Simulation summary

PBE0-D3(BJ) gives the gas-phase reaction ZnBr2 + H2O → ZnBr(OH) + HBr (remark: not checked against measurements) a ΔH_298K for the reaction of 106.7 kJ/mol and a molar reaction entropy Δ_rS_m at 298 K and 1 bar of 14 J/(mol K).
r2SCAN-D4//ωB97X-D3(BJ) predicts that the gas-phase insertion MoO2F2 + SiCl2 → MoO2(SiCl2F)F (remark: the same calculation in ωB97M-V missed its lab check on transition metals' reaction enthalpies; a species has a lower, rearranged form) has a 298 K reaction enthalpy of -161.1 kJ/mol.
PBE0-D3(BJ) predicts that the gas-phase reaction Ru3(CO)12 → Ru3(CO)11 + CO (remark: the same calculation in ωB97M-V missed its lab check) has a ΔH_298K of reaction of 165.5 kJ/mol and a ΔrS at 298 K, 1 bar of 170 J/(mol K).
ωB97M-V//PBE0-D3(BJ) gives the gas-phase reaction Hf(vinyl)Cl3 → HfHCl3 + C2H2 (remark: not checked against measurements) a ΔH_298K for the reaction of 190.0 kJ/mol, a ΔG_r at 298 K and 1 bar of 151 kJ/mol, a ΔG_r at 500 K and 1 bar of 123 kJ/mol and a ΔG_r at 700 K and 1 bar of 94 kJ/mol.